Calculated properties

According to r2SCAN, the (100) surface of tetragonal ThOs₂Si₂ [I4/mmm, tetragonal] (8.4-Å-thick slab) has a D(E) averaged from about 0.2 eV below to about 0.2 eV above EF of 0.631 states/eV per atom.
According to PBE, tetragonal ferrous chloride [P4₂/mnm, tetragonal] (remark: not the ground state; doubtful) has a D(E) averaged from about 0.2 eV below to about 0.2 eV above EF of 1.137 states/eV per atom.
According to PBE, the (010) surface of monoclinic CuIn₂ [C2/m, monoclinic] (7.1-Å-thick slab) (remark: doubtful) has a D(E) averaged from about 0.2 eV below to about 0.2 eV above EF of 0.377 states/eV per atom.
At the r2SCAN level, rhombohedral Ni₂Al₅ [R3̄m, rhombohedral] shows a D(E) averaged from about 0.2 eV below to about 0.2 eV above EF of 0.387 states/eV per atom.